Crystal, Symmetry, Case, Functional, Remark, Result
aqueous Si-O hydrolysis of low-k OSG (cluster model Si(CH3)2(OH)-OH), -, associative reaction in pure water with 3 more waters included explicitly, ωB97M-V/C-PCM//B3LYP-D4, this method missed its lab check; the change with temperature is unreliable, lg(k/s⁻¹) per bond from Eyring theory in pure H2O at 80 °C -9.5; lg(k/s⁻¹) per bond from Eyring theory in pure H2O at 160 °C -7.2
amorphous In-Ga oxide (In:Ga = 1:5), -, "O atom (bonded to 1 In and 2 Ga at 1.82 to 2.11 Å), defect-free, quenched sample 7", LAK on r2SCAN geometries, such values missed their lab check; a learned potential made the glass, ¹⁷O quadrupole coupling constant (C_Q) 5.65 MHz
a free-standing (101) film of 6 cation layers cut from tetragonal (P42/nmc) ZrO2, -, "indexed on a 3.6 × 3.6 × 5.2 Å cell, bare, doped with 1 Sn for Zr per 45 Å² cell, dopants in the middle layers", r2SCAN on r2SCAN+rVV10 geometries, not checked against measurements, solution energy (taking up rutile SnO2 and giving off monoclinic ZrO2) 0.455 eV per Sn; abs. change in face-to-face E_vac offset (doped vs. undoped) 0.02 eV
Ce-substituted rutile TiO2 (1 Ce_Ti per 16-f.u. cell), -, "stress-free, space group Cm, the ideal rutile cell's axes a ≤ b", PBEsol, the same calculation in PBEsol on the r2SCAN+rVV10 structure missed its lab check; the rutile cell can't hold a distortion that may lower it; its symmetry isn't settled, electronic contribution to the permittivity along a 7.16; b-axis optical permittivity 7.16; high-frequency dielectric constant along c 8.29
substitutional P on a Cu site at the metastable Al-terminated θ-CuAl2(001)/N-terminated WC-type TaN(0001) coincidence interface, -, "solute on an Cu site 2.4 Å from the interface, one per 1.08 nm², 3:15 cell match, 15° rotation, TaN strain 0.1% and -3.7%", r2SCAN, "not checked against measurements; an idealized interface, with no sites tried inside the TaN; the clean interface may be only metastable; a lower structure may exist; the solute relaxes over 1 Å off that site", "bulk-to-segregation-site energy difference for the solute, substitutional in bulk CuAl2 as reference (negative = exothermic segregation) -0.83 eV"
breaking of the silicon-silicon bond in Si(SiH3)(OH)2-SiH3 (a molecular model of silicon) by the OH⁻ ion in water, -, "6 extra explicit H2O, [etchant] = 1 M, associative pathway", ωB97M-V/SMD//B3LYP-D4, this method missed its lab check, "Gibbs free energy of the reactant complex relative to the separated reactants at 25 °C -24.6 kJ/mol; relative Gibbs free energy of TS1 (Si-O bond forming and 2 H transfers, 25 °C, separated reactants set to zero) 28.6 kJ/mol; ΔG for forming the first intermediate, an adduct, from the separate reactants at 25 °C 2.5 kJ/mol; free energy of the second transition state (Si–Si bond breaking) with respect to the isolated reactants at 25 °C 7.7 kJ/mol; Gibbs free energy change at 25 °C from the separated reactants to the second intermediate, with the bond broken and a new group bonded to the central atom -24.6 kJ/mol; free energy of the H-transfer transition state TS3 relative to the isolated reactants at 25 °C -19.7 kJ/mol"
gas-phase abstraction Rh(MeCp)(chd) + CH3 → Rh(cyclo[CH2CHCHCHCHCH])(MeCp) + CH4, -, "chd: 1,3-cyclohexadiene", ωB97M-V//ωB97X-D3(BJ), -, "κ_Eckart (highest TS, 100 °C) 4.2; κ_Eckart (highest TS, 200 °C) 2.4; κ_Eckart (highest TS, 300 °C) 1.8; κ_Eckart (highest TS, 400 °C) 1.5"
"surface reaction NiCl2* → NiCl* + Cl* on NiSi (111), Ni/Si-terminated, carrying 6.9 Cl per nm² beforehand", -, slab cell with a surface area of 1.16 nm², harmonic transition-state theory on r2SCAN+rVV10//rev-vdW-DF2, "the same calculation in rev-vdW-DF2 missed its lab check on clean surfaces' barriers; the layer rearranges into a higher form than its reference, and a lower one may exist; the saddle has no imaginary mode on a rigid slab", "log₁₀ of the forward rate constant kf (s⁻¹) at 200 °C 6.2; log₁₀ of the forward rate constant kf (s⁻¹) at 300 °C 7.3; log₁₀ of the forward rate constant kf (s⁻¹) at 400 °C 8.1; log10 of the reverse rate coefficient in s⁻¹ per surface site at 300 °C, for unit coverages of the reacting species 2.7"
gas-phase conversion of TaHBr4 to TaH2Br3 via protonolysis by H2 with release of HBr, -, -, ωB97M-V//ωB97X-D3(BJ), -, "κ_Eckart (highest TS, 100 °C) 1.1; κ_Eckart (highest TS, 200 °C) 1; κ_Eckart (highest TS, 300 °C) 1; κ_Eckart (highest TS, 400 °C) 1"
gas-phase ion-pair formation e⁻ + BH2(NMe2) → BH2⁻ + NMe2⁺ (rearranged) + e⁻, -, -, B2GP-PLYP-D3(BJ)//ωB97X-D3(BJ), not checked against measurements; a ground state's spin is unsure, reaction threshold energy from thermochemistry at 0 K 11.19 eV
the (110) surface of zinc blende (F-43m) GaN, -, "with water at a chemical potential of -1.0 eV from a free molecule's energy at 0 K, lowest termination found", r2SCAN+rVV10, not checked against measurements, water surface coverage 10.5 H2O per nm²
wurtzite AlN, P63mc, "Al on N's site, net spin 2 μB at charge 0 and 1 μB at charge -1", r2SCAN, "such barriers missed their lab check, and real ones can be far lower", "Marcus-theory energy barrier to electron capture, initial charge 0 0.21 eV"